## NbRuCuAl [Pmmm], neutral Ru vacancy, 32-atom cell
r2SCAN results
mean outward shift of the defect site's first shell of neighbours: -0.071 Å
largest shift of a host atom: 0.146 Å

## 2H-MoS2, neutral molybdenum vacancy (VMo), 24 atoms/cell
PBE+D3(BJ) results
mean outward shift of the defect site's first shell of neighbours: -0.017 Å
largest shift of a host atom: 0.029 Å

## HfZrN2 [P4/mmm], neutral N vacancy (next to 4 Hf and 2 Zr), under +1% of biaxial strain in the (001) plane, 32-atom cell
PBEsol results
mean outward shift of the defect site's first shell of neighbours: 0.025 Å
largest shift of a host atom: 0.054 Å

## TiGeSb [No. 129], neutral antimony vacancy (VSb), 24 atoms/cell
PBEsol results
mean outward shift of the defect site's first shell of neighbours: 0.004 Å
largest shift of a host atom: 0.062 Å